First-principles data

crystal	symmetry	system	method	theoretical energy gap [eV]
perovskite bismuth indate	#33	(100) surface plane, 8.9 Å film	r²SCAN	2.73